Simulation summary

formula & system & functional & C$_{Q}$(¹⁴N) [MHz] & Voronoi spin population of the atom [electrons] \\
\hline
AlN & Ti$_\text{Al}$–O$_\text{N}$ center, charge -1, spin 3/2, about C1 symmetry, nucleus: N with 4 Al at 1.85 to 1.91 Å, 3.51 Å from the atom with the most spin & r2SCAN on HSE06 geometries & -0.20 & 0.086 \\